{"formula": "substrate-free (100) film of beta-Ga2O3 (C2/m) made up of 6 cationic layers", "case": "indexed on a 12.2 × 3.0 × 5.8 Å cell, 2×1 cell, bare, 2 Mg for Ga and 1 O vacancy per 35 Å² cell, dopants in the outermost cation layer", "xc": "r2SCAN+rVV10", "remark": "not checked against measurements", "mean effective coordination number (ECoN) of Mg": 3.75, "average nearest-neighbor bond length of Mg [Å]": 1.972, "average Bader charge of Mg [e]": 1.67, "minimum distance between magnesium atoms [Å]": 2.85, "separation of the closest Mg–V_O pair [Å]": 2.08, "bond-vector change averaged over bonds far from the dopants [Å]": 0.00}